breakdown of CCHC(C)O already adsorbed on ruthenium (101̄1) into CHC* and CCO* by r²SCAN+rVV10//rev-vdW-DF2 (remark: the same calculation in rev-vdW-DF2 missed its lab check) => activation energy (Ea) relative to the adsorbed reactant state 0.80 eV
AlHCl(ads) → AlCl(ads) + H(ads) on the Mo(110) surface by optB88-vdW//rev-vdW-DF2 (remark: the same calculation in rev-vdW-DF2 missed its lab check) => activation energy (Ea) relative to the adsorbed reactant state 0.19 eV